First-principles data

ωB97M(2)//PBE0-D3(BJ) run on gas-phase reaction Zr(NHtBu)4 → Zr(NHtBu)3 + NHtBu (remark: not checked against measurements) finished: BDE at 298 K = 391.7 kJ/mol
ωB97M-V//PBE0-D3(BJ) run on gas-phase reaction AlMe2(OAc) → AlMe2 + OAc (remark: not checked against measurements) finished: BDE at 298 K = 599.9 kJ/mol, reaction Gibbs free energy at 298 K and 1 bar = 543 kJ/mol, reaction Gibbs free energy at 500 K and 1 bar = 504 kJ/mol, reaction Gibbs free energy at 700 K and 1 bar = 466 kJ/mol
PBE0-D3(BJ) run on gas-phase reaction BMe2(OPh) → BMe2 + OPh (remark: not checked against measurements) finished: BDE at 298 K = 475.5 kJ/mol, reaction entropy at 298 K and 1 bar = 181 J/(mol K)
ωB97M(2)//PBE0-D3(BJ) run on gas-phase reaction AlH2(tBu) → AlH2 + tBu (remark: not checked against measurements) finished: BDE at 298 K = 293.2 kJ/mol